Computed values

Calculations on the surface reaction NH2* + O* ⟶ NH* + OH* on the Mo(110) slab with r²SCAN+rVV10//rev-vdW-DF2 (remark: not checked against measurements) yield a reaction energy for separately adsorbed reactants and products of 0.14 eV. With DFT (r2SCAN), we obtain for magnesium in an interstitial position in ordered In0.125Al0.875N (No. 8) (ordered alloy) a nearest-neighbour Mg–N distance, charge state +2 of 1.98 Å. Calculations on Sb in place of one Si atom 3.1 Å below the Ni-terminated δ-Ni2Si(100) surface (axes b < a < c) with r²SCAN+rVV10 on rescaled rev-vdW-DF2 geometries (remark: the same calculation in rev-vdW-DF2 missed its lab check on pure metals; the clean slab may be magnetic) yield a substitution energy of Sb for Si (Sb referenced to gas-phase SbH3 minus 3/2 H2, Si to solid Si) of 0.60 eV. Calculations on [Sr(H2O)9]²⁺ + C2H6O7P2²⁻ = [Sr(C2H6O7P2)(H2O)5] + 4 H2O (aqueous) (ligand, in any protonation state: 1-hydroxyethane-1,1-diphosphonate) with ωB97M-V/SMD//B3LYP-D4 with no outer waters (remark: this method missed its lab check; the method's mean absolute error on like measurements is 8.1 log units) yield a log stability constant (log₁₀ K) at 25 °C of 11.1 and a standard molar Gibbs energy of reaction at 25 °C of -63.2 kJ/mol. With PBEsol on HSE06 geometries, we obtain for Pt on Ga's site in InGaZnO4 (P2/m) (Ga and Zn ordered in rows, charge 0, spin 1/2, about Cs symmetry, nucleus: Pt with 5 O at 2.02 to 2.18 Å, part of the defect and with the most spin) (remark: transition-metal guests' couplings missed their lab check; the orbital term is left out, and may be large) an anisotropic ¹⁹⁵Pt hyperfine coupling constant b (A∥ = a + 2b) of 225 MHz. With r²SCAN+rVV10, we obtain for polar o-phase HfO2 (Pca2_1) doped with Al on 6.25% of cation sites, with 1.56% of the O sites vacant for charge compensation and a further 1.56% vacant uncompensated (fully relaxed, one Hf30Al2O62 special quasirandom structure (SQS), single-domain, x_1 along the long axis and x_3 along P, with P referenced to fluorite) (remark: not checked against measurements) an e33 of -1.51 C m⁻², an e31 of -1.87 C m⁻², an e32 of -1.40 C m⁻², an e15 of -0.45 C m⁻² and an e24 of 0.72 C m⁻². With rev-vdW-DF2//r²SCAN+rVV10, we obtain for the etch step *CuI + *I → CuI2(g) (the Cu is an adatom, and takes I from the terrace) on Cu(100) with a terrace I density of 1.0 per nm² (in-plane supercell area: 1.01 nm2) (remark: not checked against measurements; a higher saddle may lie on the way) a reaction barrier of 0.15 eV and a transition-state energy relative to the adsorbed products of 0.08 eV. Calculations on the gas-phase reaction Pt(MeCp)Me3 + NH3 → Pt(MeCp)Me2(NH2) + CH4 with PBE0-D3(BJ) (remark: not checked against measurements; the barrier from the reactants' complex may be much higher) yield a ΔH^‡ at 298 K for one step, referenced to isolated reactants of 183.4 kJ/mol and a S(TS) − ΣS(separated reactants) at 298 K and 1 bar, one step of -153 J/(mol K). With DFT (r2SCAN), we obtain for an O atom (bonded to 1 In and 3 Zn; 3.21 Å from the defect) at an O vacancy holding one H (charge +1; as H on metal; the missing O was bonded to 1 In and 2 Zn; nearest metals Zn at 1.9 Å, In at 2.0 Å, Zn at 2.0 Å, In at 3.2 Å and Zn at 3.3 Å) in a-InZnO (In:Zn = 1:2) (remark: not checked against measurements; a learned potential made the glass; without the cell's charged background, about 0.2 eV higher per unit of positive charge; with the core hole its sign may differ) an initial-state oxygen 1s core-electron binding energy minus its mean value in the film without defects of 0.37 eV and an O 1s binding energy shift without final-state effects, relative to the same atom in the absence of the defect of 0.08 eV. Calculations on SiH2(NHtBu)2 adsorbed on bare C54-TiSi2(001) (molecular adsorption, coverage 0.64 nm⁻²) with rev-vdW-DF2 (remark: not checked against measurements; the thin slab distorts; the surface is metastable, as it has a lower form; at best metastable, as a reacted form is lower in r2SCAN+rVV10) yield an adsorption energy, negative when adsorption is favourable of -1.52 eV. Calculations on bond scission in SiBr2I* yielding SiBrI* + Br* on Si-terminated TiSi(210) (axes chosen so that b < c < a) with r²SCAN+rVV10//rev-vdW-DF2 (remark: the same calculation in rev-vdW-DF2 missed its lab check; the saddle is mainly another motion than the bond's breaking) yield a transition-state energy relative to the adsorbed reactant of 0.09 eV. Calculations on a RuAl/Hf0.5Zr0.5O2/RuAl capacitor (polar Pca2_1 (001) film, (110) electrodes, short-circuited) (8-cation-plane slab with ordered cations, RuAl in the CsCl structure epitaxially strained to the slab, atomically abrupt contacts, no domain walls, zero of polarization at cubic fluorite) with r²SCAN+rVV10 (remark: the same calculation in HSE06 missed its lab check) yield an n-type SBH (polarization away from the interface) of 1.70 eV, an electron SBH at the interface on the head side of the polarization vector of 1.57 eV, a hole SBH at the interface on the tail side of the polarization vector of 2.91 eV and a hole SBH at the interface on the head side of the polarization vector of 3.05 eV. With hybrid DFT (HSE06), we obtain for a vacancy of Se beside a vacancy of Se in the same plane in free-standing monolayer 1T-ZrSe2 (remark: a further charge may be stable) an equilibrium charge state at midgap of 2 e, a highest accessible stable charge state q of 2 e and a smallest stable q (signed) of 0.00 e. With PBE0-D3(BJ)//ωB97X-D3(BJ), we obtain for the gas-phase dissociative ionization e⁻ + Ir(hfac)(cod) → Ir(hfac)⁺ + cod + 2 e⁻ (cod: 1,5-cyclooctadiene, hfac: hexafluoroacetylacetonato) (remark: not checked against measurements) a thermodynamic threshold energy at 0 K of 13.12 eV. Calculations on the (0001) I2 intrinsic stacking fault in CdS (No. 186) (ε_⊥ = +3% (tension positive), energies as enthalpies at the resulting constant normal stress, period 49 Å) with HSE06 on r²SCAN geometries (remark: not checked against measurements) yield a calculated decrease in band gap of 0.015 eV, a ΔE_v relative to the perfect crystal of 0.004 eV, a conduction band minimum relative to that of the pristine bulk of -0.011 eV and a calculated bandgap of the fault-free crystal of 2.052 eV. With ωB97M-V/C-PCM//B3LYP-D4, we obtain for the Si–N bond-breaking reaction between H3PO4 and Si(OH)2F-NHSiH3 (silicon nitride in the cluster approximation) under aqueous conditions (microsolvated by 3 extra waters, 1 mol/L etchant, associative route) (remark: this method missed its lab check) a G_rel of the product complex (25 °C, reference: infinitely separated reactants) of -30.8 kJ/mol. With DFT (r2SCAN), we obtain for magnesium interstitial at the extrinsic Frank partial in Si (No. 227) (Burgers vector 1/3⟨111⟩, line along ⟨110⟩, fault plane (111), core structure: 5/7 ring, with every atom fourfold, one defect per 15.4 Å of line) (remark: this method missed its lab check) a binding energy to the dislocation (positive = attractive) at a Fermi level 0.16 eV above the VBM of 0.75 eV and a binding energy to the dislocation (positive = attractive) at a Fermi level 0.42 eV above the VBM of 0.92 eV. With DFT (r2SCAN), we obtain for tantalum at the hafnium position in HfN (No. 225) (remark: not checked against measurements) a Ta impurity formation energy, referenced to bulk Ta and bulk Hf of 1.73 eV. With rev-vdW-DF2, we obtain for the reaction 2/3 Ru3(CO)12(g) + 6 SiH2I2(g) → Ru2Si3(s) + 3 SiI4(g) + 8 CO(g) + 6 H2(g) (remark: this method missed its lab check, putting depositions too far uphill) an electronic reaction energy ΔE_r of 2.81 eV, a ΔG at 200 °C with each gas at 1 bar of -3.83 eV, a ΔG at 300 °C with each gas at 1 bar of -5.07 eV and a ΔG at 400 °C with each gas at 1 bar of -6.31 eV. With B3LYP-D4/C-PCM, we obtain for the second transition state in the aqueous cleavage of the B-O bond of [B(OH)2F-OSiH3]⁻ (a cluster model of borosilicate glass) by water (3 further explicit waters, in pure water, dissociative path; at this point: B-O forms) a distance between the central B and the leaving O of 3.439 Å, a modulus of the imaginary frequency ω_i of 239 cm⁻¹, an internuclear distance of the nascent B–O bond of 1.973 Å and an angle between the forming bond and the leaving-group bond of 87 deg. Calculations on a free-standing 0.78 nm diameter [111] nanowire of Al3Sc (Pm-3m) (20 atoms per repeat, as Al15Sc5) with DFT (r2SCAN) (remark: magnetic here, unlike the bulk, perhaps spuriously; another spin state competes) yield a Fermi-level DOS per atom of 0.380 states/(eV atom). With rev-vdW-DF2, we obtain for a single indium atom substituted into the palladium lattice 1.9 Å beneath the (100) face (remark: this method missed its lab check on pure metals) a substitution energy of In for Pd (In referenced to gas-phase InH3 minus 3/2 H2, Pd to solid Pd) of -4.12 eV and a segregation energy E_seg with respect to the same type of site at a depth of 3.9 Å (negative if this site is favoured) of -0.10 eV. Calculations on an O atom (bonded to 3 In and 1 Zn; 3.38 Å from the defect) at an O vacancy (charge +2; the missing O was bonded to 1 In, 1 Ga and 1 Zn; nearest metals Zn at 2.4 Å, Ga at 2.7 Å, In at 2.8 Å, Zn at 3.2 Å and Zn at 3.3 Å) in amorphous In-Ga-Zn oxide (In:Ga:Zn = 5:1:6) with LAK on r²SCAN geometries (remark: such values missed their lab check; a learned potential made the glass) yield a C_Q (e²qQ/h) of ¹⁷O of 1.52 MHz. With transition-state theory on HSE06-D3(BJ)//r²SCAN+rVV10, we obtain for bis(tert-butylimido)bis(dimethylamido)molybdenum adsorbed on a full inhibitor layer of acetic acid (bound by AcOH + OH* → C2H3O2* + H2O; 3.4 per nm²), less one molecule per cell, on amorphous SiO2 film surface with an areal OH density of 4.1/nm² (1.45 nm² supercell, gas pressure 10 Pa) (remark: not checked against measurements; one patch of a glass that a learned potential made; the slab has a lower form; with estimated vibrations) a log10 of the equilibrium fractional coverage by the intact molecule at 250 °C, ignoring reactions of -6.8.